Calculated properties

Within binary-encounter-Bethe (BEB) theory on G0W0 levels//ωB97X-D3(BJ), gaseous ReF (name: rhenium monofluoride) (remark: not checked against measurements; a ground state's spin is unsure) is found to have an electron-impact ionization rate constant (Maxwellian EEDF, Te = 2 eV) of 6.7e-16 m³/s, an electron-impact ionization rate constant (Maxwellian EEDF, Te = 3 eV) of 3.7e-15 m³/s, an electron-impact ionization rate constant (Maxwellian EEDF, Te = 5 eV) of 1.7e-14 m³/s and an electron-impact ionization rate constant (Maxwellian EEDF, Te = 10 eV) of 6.8e-14 m³/s.